DFT results

Al3Sc2La [P4/mmm], (110) surface plane, thickness t = 9.8 Å
functional: r2SCAN
density of states within about 0.2 eV of the Fermi level: 0.505 states/eV per atom

TlHg2WF6 [Immm], (010) surface plane, thickness t = 7.8 Å
functional: HSE06
work function: 3.98 eV

Ga4NAs3 [Amm2], neutral Li_i, 32 atoms/cell
functional: LDA
density of states within about 0.4 eV of the Fermi level: 0.126 states/eV per atom

Sc3NiZn2 [P4/mmm]
functional: SG4
density of states within about 0.2 eV of the Fermi level: 0.779 states/eV per atom

CoTi3 [Imm2], (100) surface plane, thickness t = 4.3 Å
functional: r2SCAN
remark: doubtful
density of states within about 0.2 eV of the Fermi level: 1.050 states/eV per atom
spin polarisation near the Fermi level: 17.85 %
largest spin moment on one atom: 1.236 μB

Fe2Mn5 [C2/c], (001) surface plane, thickness t = 12.5 Å
functional: PET-OMat-S (machine-learned potential)
surface energy: 2.98 J/m2

Sn2PbS2Se [Cmc21], (001) surface plane, thickness t = 8.8 Å
functional: LDA
electron affinity: 4.00 eV

Zn6TiMg [P4/mmm], Cd_Mg, 1 in every 4 substituted
functional: HSE06
remark: doubtful: it relaxed to a cell whose proportions differ from the given one's by over 8%
substitution energy: 0.33 eV

Zr5Ga3, (101) film, about 7 Å thick, with Si for the outermost Ga
functional: HSE06
work function: 3.56 eV

ordered Ta0.5Nb0.5WSe4 [P3m1]
functional: LDA
density of states within about 0.4 eV of the Fermi level: 0.388 states/eV per atom

ordered Ag8Si0.5Ge0.5 [C2/m]
functional: LDA
remark: doubtful: it includes the strain energy of another functional's geometry
energy of mixing from Ag8Ge and Ag8Si in the I4/mmm structure: 0.213 meV/atom

Bi3PS3 [P21/m], Sb_S (site 2 of 3), 1 in every 12 substituted
functional: r2SCAN
calculated gap between filled and empty levels: 0.000 eV